DFT results

Q: What does LAK give for the indium aluminum gallium nitride In3AlGa2N6 (space group P31m, #157) (remark: doubtful: it includes the strain energy of another functional's geometry)?
A: The ΔH_mix relative to InAlN2 (P3m1) and InGaN2 (P3m1) is -1.214 meV/atom.